First-principles data

With PBEsol, we obtain for SrCaMgPBi (Cmc21) a hole mass (harmonic mean over directions) of 0.291 m_e, a shear modulus (Hill average) of 23.94 GPa, a Young's modulus (Hill average) of 59.43 GPa, a highest zone-centre vibration of the computed cell of 303.0 cm⁻¹, a Poisson's ratio (Hill average) of 0.241 and a longitudinal speed of sound in a polycrystal of 3.916 km/s.

With LMBJ, we obtain for BeZnS2 (Pmc21) a hole mass (harmonic mean over directions) of 0.740 m_e.

Calculations on BaCaPt2O6 (Amm2) with TASK yield a hole mass (harmonic mean over directions) of 2.093 m_e.

With PBEsol, we obtain for Bi7SbO12 (P1) a hole mass (harmonic mean over directions) of 0.996 m_e, a shear modulus (Hill average) of 24.09 GPa, a Young's modulus (Hill average) of 55.77 GPa, a highest zone-centre vibration of the computed cell of 611.7 cm⁻¹, an energy of mixing from Bi2O3 and Sb2O3 in the Pccn structure of -1.99 meV/atom and a Poisson's ratio (Hill average) of 0.158.

With r2SCAN, we obtain for InGaAs2O8 (Immm) a hole mass (harmonic mean over directions) of 1.449 m_e, a highest zone-centre vibration of the computed cell of 823.5 cm⁻¹ and an energy of mixing from GaAsO4 and InAsO4 in the Cmmm structure of 23.28 meV/atom.

Calculations on Cs2Ag2SeTe (P4mm) with PBEsol yield a hole mass (harmonic mean over directions) of 0.523 m_e.

With r2SCAN, we obtain for Ba2InAlO5 (Imma) (remark: doubtful) a hole mass (harmonic mean over directions) of 0.710 m_e.

With HLE17, we obtain for RbYTe2 (R-3m) a hole mass (harmonic mean over directions) of 0.469 m_e.

With r2SCAN+SOC, we obtain for Pb4CdSTe4 (R-3m) (remark: doubtful: the gap is so narrow that the bands may be inverted) a hole mass (harmonic mean over directions) of 0.091 m_e.

Calculations on Rb2LiIrBr6 (P-3m1) with PBEsol (remark: doubtful) yield a hole mass (harmonic mean over directions) of 1.977 m_e.

With r2SCAN, we obtain for LaGaOS2 (Pca21) a hole mass (harmonic mean over directions) of 0.711 m_e.

With TASK, we obtain for Rb2SiH6 (Fm-3m) a hole mass (harmonic mean over directions) of 2.201 m_e.

Calculations on KTlS (P3m1) with r2SCAN yield a hole mass (harmonic mean over directions) of 1.138 m_e.

With AM05, we obtain for YAlSbAsO8 (I-4m2) a hole mass (harmonic mean over directions) of 1.583 m_e.

With r2SCAN, we obtain for K2PbSeTe (P21/m) a hole mass (harmonic mean over directions) of 0.710 m_e.

Calculations on Cs2Zn2AsP (C2/m) with r2SCAN-L yield a hole mass (harmonic mean over directions) of 0.162 m_e.

Calculations on Cs2MgTiTe4 (I-42m) with rMS-RPBEl yield a hole mass (harmonic mean over directions) of 1.290 m_e.

With PBEsol+D3(BJ), we obtain for Al4As3Sb (P3m1) a hole mass (harmonic mean over directions) of 0.270 m_e.

With r2SCAN+SOC, we obtain for TlScCdF6 (P312) a hole mass (harmonic mean over directions) of 1.769 m_e.

Calculations on In3NbS4 (I-43m) with r2SCAN yield a hole mass (harmonic mean over directions) of 1.517 m_e.

Calculations on Sc5InN6 (P-3m1) with PBEsol (remark: doubtful: the gap is so narrow that the bands may be inverted) yield a hole mass (harmonic mean over directions) of 0.377 m_e.

Calculations on Pb2HfZrO6 (R3) with PBEsol yield a hole mass (harmonic mean over directions) of 0.884 m_e, a shear modulus (Hill average) of 24.01 GPa, a Young's modulus (Hill average) of 60.09 GPa, a highest zone-centre vibration of the computed cell of 641.0 cm⁻¹, an energy of mixing from PbHfO3 and PbZrO3 in the R-3 structure of 0.309 meV/atom and a Poisson's ratio (Hill average) of 0.252.

With LDA, we obtain for Rb2AgZrOF5 (I4mm) a hole mass (harmonic mean over directions) of 1.506 m_e.

With PBEsol, we obtain for PbZn2CdSe2Te2 (Cm) a hole mass (harmonic mean over directions) of 0.533 m_e, a shear modulus (Hill average) of 10.90 GPa, a Young's modulus (Hill average) of 29.90 GPa, a highest zone-centre vibration of the computed cell of 226.6 cm⁻¹, a Poisson's ratio (Hill average) of 0.371 and a longitudinal speed of sound in a polycrystal of 2.838 km/s.

With r2SCAN+rVV10, we obtain for Ba2Ag5YSe5S (Cm) a hole mass (harmonic mean over directions) of 0.588 m_e.

With PBEsol, we obtain for Pb2AlNbO6 (Fm-3m) a hole mass (harmonic mean over directions) of 0.421 m_e, a shear modulus (Hill average) of 95.57 GPa, a Young's modulus (Hill average) of 244.7 GPa, an elastic constant C11 of 292.0 GPa, an elastic constant C12 of 132.4 GPa and an elastic constant C44 of 107.8 GPa.

Calculations on Hg2Zn2TeS3 (Cm) with HSE06 (remark: doubtful) yield a hole mass (harmonic mean over directions) of 0.417 m_e.

Calculations on Ba3Sc2ZrS5O4 (P1) with LDA yield a hole mass (harmonic mean over directions) of 0.829 m_e.

Calculations on Li4BaSb2 (R-3m) with PBEsol yield a hole mass (harmonic mean over directions) of 0.319 m_e, a shear modulus (Hill average) of 24.30 GPa, a Young's modulus (Hill average) of 57.82 GPa, an elastic constant C11 of 73.43 GPa and an elastic constant C12 of 13.05 GPa.

With r2SCAN, we obtain for CsRbTe (F-43m) (remark: doubtful) a hole mass (harmonic mean over directions) of 2.241 m_e.

With r2SCAN, we obtain for Ag2LaYSe4 (P2/m) (remark: doubtful) a hole mass (harmonic mean over directions) of 0.532 m_e.

Calculations on Ga2B4As3Sb3 (P3m1) with rMGGAC yield a hole mass (harmonic mean over directions) of 0.239 m_e.